DFT results

When the recoil ejection of O from the surface of fluorinated bixbyite In2O3(111), with 3.4 bridging F per nm² (kick along the outward normal to the O atom, which has 4 O-In bonds to the surface and lies 1.83 Å below the highest atom, 1.78 nm² cell at 0 K, one trajectory after a recoil of 8.18 eV) is calculated with r2SCAN molecular dynamics, the restoring force on the oxygen atom at t = 62.97 fs is 0.48 eV/Å and the restoring force on the oxygen atom at t = 79.06 fs is 0.19 eV/Å.
When the recoil ejection of O from the surface of initially bare Al(111), then modified (added O: 4.8 per nm²) (kick along the outward normal to the O atom, which has 3 O-Al bonds to the surface and lies 0.01 Å below the highest atom, 0.83 nm² cell at 0 K, one trajectory after a recoil of 9.763 eV) is calculated with r2SCAN molecular dynamics, the restoring force on the oxygen atom at t = 60.09 fs is 0.78 eV/Å, the restoring force on the oxygen atom at t = 76.22 fs is 0.48 eV/Å, the restoring force on the oxygen atom at t = 94.17 fs is 0.26 eV/Å and the restoring force on the oxygen atom at t = 115.17 fs is 0.24 eV/Å.